According to r2SCAN, CuZn₂AlSe₄ [I-42m] has a hole eff. mass (directional harmonic avg.) of 0.441 m0. At the PBEsol level, Mg3Cd2HgS6 [P3m1] shows a stiffness matrix element C13 of 43.91 GPa, a stiffness matrix element C33 of 87.45 GPa, a stiffness matrix element C44 of 15.25 GPa, a Poisson's ratio (Voigt–Reuss–Hill average) of 0.370, a polycrystalline P-wave velocity of 4.513 km s⁻¹ and a polycrystalline transverse sound velocity of 2.053 km s⁻¹.